Computed values

In-O bond-breaking reaction in wet etching of In silicate (cluster model [In(OH)3-OSi(OH)3]⁻) by aqueous H3PO4, microsolvated by 3 extra waters, 1 mol/L etchant, metal binds the entering ligand first
functional: r2SCAN-D4/SMD//B3LYP-D4
remark: this method missed its lab check; the change with temperature is unreliable; the metal has fewer neighbors than in many solids, so may react far more easily than its film; the metal may hold too few waters; ωB97M-V's barriers on metals are below measured ones; forms with a further bridge, which can be much lower, were left out
log10 of the per-bond transition state theory rate in s⁻¹ at 80 °C in 1 M etchant: 7.2
log10 of the per-bond transition state theory rate in s⁻¹ at 160 °C in 1 M etchant: 8.2

V_O in low-density a-InGaZnO4 (5.53 g/cm³), E_F at CBM, ½O2 as reference state, 168-atom structure no. 2
functional: DD-PBE0
remark: a learned potential made the glass; not checked against measurements
formation energy of the most favorable site in the +2 charge state: 3.69 eV
formation energy of the most favorable site in the 0 charge state: 2.92 eV

gaseous AlI3
functional: ωB97M-V//r2SCAN+rVV10
remark: only r2SCAN+rVV10 has a lab check's verdict
association energy of two monomers per dimer, negative if bound: -1.14 eV

TiN, Si on the N site
functional: RPBE
remark: not checked against measurements
isotropic elastic dipole (positive for lattice expansion): 21.3 eV

interstitial H near the interface of pseudomorphic Si on Si0.75Ge0.25(001), 8.2-Å depth in Si0.75Ge0.25 relative to interface 1, 2 Si first neighbours at q = +1 versus 1 at q = -1
functional: r²SCAN
remark: one site in one model; a metastable level in HSE06; the same calculation in HSE06 missed its lab check
+1/0 trap level above the Si0.75Ge0.25 valence band edge: 0.46 eV
0/-1 trap level above the Si0.75Ge0.25 valence band edge: 0.17 eV

gas-phase reaction W(NtBu)2(NMe2)2 + H2O → W(NtBu)2(NMe2)(OH) + HNMe2
functional: PBE0-D3(BJ)
remark: not checked against measurements; the barrier from the reactants' complex may be much higher
one-step activation enthalpy at 298 K relative to the separated reactants: 19.8 kJ/mol
activation entropy at 298 K and 1 bar for a single step, relative to separated reactants: -173 J/(mol K)

bare hexagonal La2O3(0001), reaction LaCl3(PEt3)* + 3 H* (on O) → La vacancy holding 3 H + LaCl3(PEt3)(g) at a top La atom (originally bonded to 6 O), 1.20 nm² cell
functional: HSE06-D3(BJ)//r2SCAN+rVV10
remark: not checked against measurements; a state may be metastable
energy to desorb the etch product: 5.33 eV

CH3C(C)CH2(ads) → CH3C(C)CH(ads) + H(ads) on the Ru(10-11) surface
functional: harmonic transition-state theory on r2SCAN+rVV10//rev-vdW-DF2
remark: the same calculation in rev-vdW-DF2 missed its lab check on barriers
log10(k_f/s⁻¹) at 200 °C: 11.1
log10(k_f/s⁻¹) at 300 °C: 11.5
log10(k_f/s⁻¹) at 400 °C: 11.8
log₁₀(k_−1/s⁻¹), reverse step, per site with θ = 1 for each reacting adsorbate, T = 300 °C: 5.4

Zn-doped monoclinic ZrO2 (P21/c) with Zn on 6.25% of cation sites and charge-compensating vacancies on 3.12% of O sites, σ = 0, single SQS configuration, Zr30Zn2O62
functional: r2SCAN+rVV10
volumetric mass density: 5.725 g/cm^3
effective polar phonon frequency: 346 cm-1

CF3COOH adsorbed on bare Si(100), with buckled dimers (p(2×2)), coverage 0.85 per nm², reacted: split into C2O2F3 (on Si) and H (on Si), 1 O-H bond opened
functional: r2SCAN+rVV10
remark: this method missed its lab check; other products may be lower
E_ads for reactive adsorption from the gas phase (negative if exothermic): -2.97 eV

adsorbate-free Rh (111) facet, Si atom (in C4H13NSi2; bonded to N and 3 C) of reacted SiMe3(NHSiMe3) (split into C4H13NSi2 (on Rh) and 2 × CH3 (on Rh)), θ = 1.01 nm⁻²
functional: r2SCAN ΔSCF on r2SCAN+rVV10 geometries
remark: not checked against measurements; other products may be lower
initial-state part of the Si 2p3/2 shift (relative to Si bonded to N and 3 C in gaseous SiMe3(NHSiMe3), after adding the adsorbate-free surface's work function): 1.89 eV

neighbouring Se vacancies within a single Se atomic plane of free-standing monolayer 1T-HfSe2
functional: rev-vdW-DF2
remark: a shallow level, mostly set by the cell's size; depends on the cell's size; such values missed their lab check
ε(+/0) − E_v: 0.38 eV
E_c − ε(+/0): 0.19 eV
(+1/0) transition level referenced to vacuum: -5.32 eV

clean NiAl(110) surface, C atom (bonded to H and 2 C; one of 4 alike) of intact adsorbed MgCp2, θ = 1.08 nm⁻²
functional: r2SCAN ΔSCF on r2SCAN+rVV10 geometries
remark: its lab check passed, but had no case like this; partly dissociated, with a bond stretched by over 18%
C 1s core-electron binding energy (CEBE) from E_F on a scale anchored to one measured line: 283.89 eV

bare WC(0001), ending in W, etch step HCl(g) → Cl (on 3 W) + H (on 3 W) (HCl breaking its H-Cl bond), lateral cell area of 0.88 nm²
functional: RPBE//r2SCAN+rVV10
remark: not checked against measurements
energy of the product relative to the separated reactants: -2.26 eV

CO2 on the mixed hafnium/nitrogen-terminated HfN (100) surface
functional: r2SCAN+rVV10//rev-vdW-DF2
remark: the same calculation in rev-vdW-DF2 missed its lab check on binding energies; the program warned about an electronic state
harmonic Gibbs free energy of adsorption at 10 Pa and 200 °C: -0.99 eV
harmonic Gibbs free energy of adsorption at 10 Pa and 300 °C: -0.75 eV
harmonic Gibbs free energy of adsorption at 10 Pa and 400 °C: -0.51 eV

gas-phase dissociative ionization e⁻ + InMe2(Me-amd) → InMe(Me-amd) + CH3⁺ + 2 e⁻, Me-amd: N,N'-dimethylacetamidinato
functional: ωB97M-V//ωB97X-D3(BJ)
remark: not checked against measurements
thermodynamic energy threshold E_thr at 0 K: 12.56 eV